crystal & space group & functional & remark & result \\
\hline
Au₄Sc₃Ge₂Si₂ & No. 71 & DFT-r2SCAN & - & Fermi-level density of states g(EF) in the presence of SOC 0.21 per eV per atom \\
TmTbGeCl₂ & No. 156 & DFT-HSE06 & 4f levels left out & computed E_gap 0.4 eV \\
ZrAu₃Te₄ & No. 215 & r2SCAN+rVV10 & - & R(450 nm) 35 %; R(550 nm) 40 %; R(633 nm) 35 %; R(650 nm) 33 % \\
GaYSrS₄ & No. 11 & DFT-r2SCAN & - & principal EFG component Vzz at the Sr site -4.18 ×10²¹ V/m²; Sr quadrupolar asymmetry parameter ηQ 0.52; size of the Sr NMR quadrupolar coupling CQ 30.9 MHz; max. NQR freq. (Sr) 5.03 MHz; principal EFG component Vzz at the Y site 7.43 ×10²¹ V/m²; Y quadrupolar asymmetry parameter ηQ 0.82 \\
AuAsO₄ & No. 9 & r2SCAN+rVV10 & - & occupation n_5d per Au atom 8.8; Au 5d-band center vs. VBM (occupied states) -3.09 eV; occupation n_4s per As atom 0.6; As 4s-band center vs. VBM (occupied states) -8.80 eV; occupation n_4p per As atom 1.2; As 4p-band center vs. VBM (occupied states) -4.92 eV \\
Ni₆OF₁₁ & No. 38 & r2SCAN+U shifted to the HSE06 gap & - & threshold energy for direct absorption of 1 per micrometer 2.87 eV; computed optical absorption onset relative to Eg 0.31 eV; threshold energy for direct absorption of 10 per micrometer 3.52 eV; α at 589 nm (direct transitions only) 0.00 per μm; ideal solar cell efficiency η (thickness L = 0.5 μm, direct absorption) 5.0 % \\
YLi₂Rb₃F₉ & No. 164 & DFT-HSE06 & - & size of the largest magnetic moment inside any fluorine atomic sphere 0.34 μ_B \\
Al₄Ag₃ & No. 44 & DFT-r2SCAN & - & average Bader charge of Ag -0.69 e; average Bader charge of Al 0.52 e \\
AuCuF₆ & No. 14 & r2SCAN+U & - & magnetic moment per atom 0.0 μ_B/atom \\
Fr3MnO4 & Imm2 & r2SCAN+U+rVV10 & - & occupation n_3d per Mn atom 4.8; Mn 3d-band center vs. VBM (occupied states) -4.09 eV; occupation n_2p per O atom 5.0; O 2p-band center vs. VBM (occupied states) -2.62 eV \\
Pd₅Ni & No. 189 & DFT-r2SCAN & - & DOS at EF 0.98 per eV per atom \\
SnSc₂YC & No. 123 & DFT-r2SCAN & - & interband ε2 at 3 eV 17; interband ε2 at 5 eV 6.9 \\
Zn₃ReZr₄ & No. 123 & DFT-r2SCAN & - & unscreened Drude ħω_p 2.85 eV; lowest of the three principal unscreened plasma energies 1.77 eV; lowest volume plasmon energy Ep 15.56 eV; percentage of solar radiation absorbed by an opaque slab 47 %; T_lum (film thickness 10 nm) 20 %; hyperbolic spectral bandwidth Δ(ħω) 0.00 eV \\
HoTeO₃Cl & No. 62 & DFT-r2SCAN & - & bulk/shear modulus ratio 2.13; longitudinal sound velocity 3.69 km s⁻¹; shear wave velocity 1.98 km s⁻¹; average sound velocity 2.21 km s⁻¹; Debye temperature θD 246 K; κph,min 0.59 W/mK \\
Ga₈AuY₂ & No. 123 & DFT-r2SCAN & metallic, and in good metals electrons carry most of the heat & bulk/shear modulus ratio 2.38; longitudinal sound velocity 4.05 km s⁻¹; shear wave velocity 2.10 km s⁻¹; average sound velocity 2.35 km s⁻¹; Debye temperature θD 262 K; κph,min 0.64 W/mK \\
Y4C2SbS & P-6m2 & DFT-r2SCAN & - & absorption cross section per particle volume (C_abs/V) for a small sphere immersed in water, 400 to 700 nm 22 μm²/μm³; absorption cross section per particle volume (C_abs/V) for a small sphere immersed in water, 700 to 1350 nm 8.3 μm²/μm³ \\
TaBiSrO₆ & No. 163 & DFT-r2SCAN & - & average Bader charge of Sr 1.72 e; average Bader charge of Bi 2.62 e; average Bader charge of Ta 3.01 e; average Bader charge of O -1.22 e \\
PdScGe & No. 187 & DFT-r2SCAN & - & occupation n_3d per Sc atom 1.8; occupied Sc 3d band center relative to the Fermi level -2.37 eV; occupation n_4d per Pd atom 9.3; occupied Pd 4d band center relative to the Fermi level -3.70 eV; occupation n_4s per Ge atom 1.4; occupied Ge 4s band center relative to the Fermi level -9.08 eV \\
Zr2NbBi & P4/mmm & DFT-r2SCAN & - & occupation n_4d per Zr atom 3.1; occupied Zr 4d band center relative to the Fermi level -1.70 eV; occupation n_4d per Nb atom 4.4; occupied Nb 4d band center relative to the Fermi level -1.32 eV; occupation n_6s per Bi atom 1.6; occupied Bi 6s band center relative to the Fermi level -11.79 eV \\
Rh₃FeTi₄ & No. 123 & DFT-r2SCAN & - & Ti 3d PDOS at EF (states/eV/Ti atom) 0.93; Fe 3d PDOS at EF (states/eV/Fe atom) 0.39; Rh 4d PDOS at EF (states/eV/Rh atom) 0.41 \\
Cs3K2AuAs2 & R-3m & r2SCAN+rVV10 & - & formation energy from the elements -0.6 eV per atom \\
BiNF3 & C2/c & r2SCAN shifted to the HSE06 gap + SOC & - & n(589 nm) at 33° from the a axis 1.63; principal refractive index at 589 nm (axis inclined 47° to c) 1.67; n (E ∥ b, λ = 589 nm) 1.74 \\
Al₂Zn₉Ca & No. 141 & DFT-r2SCAN & - & Bader volume averaged over Ca sites 14.5 Å^3; Bader volume averaged over Zn sites 17.1 Å^3; Bader volume averaged over Al sites 12.0 Å^3 \\
GaVO4 & I-4 & DFT-r2SCAN & - & conduction-band density-of-states effective mass 2.2 m₀; conduction band effective density of states Nc at 300 K 7.9e+19 per cm³; energy of the next conduction band above the lowest one 0.38 eV; hole mass 9.2 m₀; valence band DOS mass 18 m₀; effective density of states in the valence band at 300 K 2e+21 per cm³ \\